Simulation summary

Sc2Se3 (space group Immm) / DFT (r2SCAN) / ∂E_g/∂p: -65.5 meV/GPa / calculated bandgap volume deformation potential α_V: 3.23 eV / calculated direct-gap volume deformation potential a_V: -0.07 eV / hydrostatic bulk modulus: 49.3 GPa
FeTe3V (space group P21/m) / r²SCAN+rVV10 / N_3d(E_F) of Fe in states/(eV·Fe atom): 0.20 / N_3d(E_F) of V in states/(eV·V atom): 0.33 / N_5s(E_F) of Te in states/(eV·Te atom): 0.001 / N_5p(E_F) of Te in states/(eV·Te atom): 0.11
Al4Ca2Pt3Zn (space group P-4m2) / DFT (r2SCAN) / first-neighbor distance r(Pt–Al): 2.50 angstrom / first-neighbor distance r(Zn–Al): 2.53 angstrom / first-neighbor distance r(Ca–Al): 3.22 angstrom
corundum-type Mg4O9Ta2 / DFT (r2SCAN) / shear modulus: 85.9 GPa / elastic modulus: 219 GPa / Poisson's ratio ν: 0.28 / crystal density: 6.20 g/cm³ / hydrostatic bulk modulus: 163 GPa / elastic anisotropy index Aᵁ: 0.23